When the point defect Vac_Rh× in Rh₂Pt₃ (I4/mmm, #139) (supercell of 45 atoms) is calculated with r2SCAN meta-GGA, the density of states N(E) averaged over approximately EF ± 0.4 eV is 1.486 states/eV per atom.
When Sc substituting for Ta in TaCo2Cu (P4/mmm) (1 in 8) is calculated with DFT (PBEsol), the ΔE_sub is -0.22 eV.
When LaYSbO₂ (I4mm, #107) is calculated with r2SCAN+D3(BJ)-ATM, the density of states N(E) averaged over approximately EF ± 0.4 eV is 0.153 states/eV per atom.
When the (110) surface of NbMo₂ (I4/mmm, #139) (9.0 Å slab) is calculated with BLYP, the WF is 3.64 eV.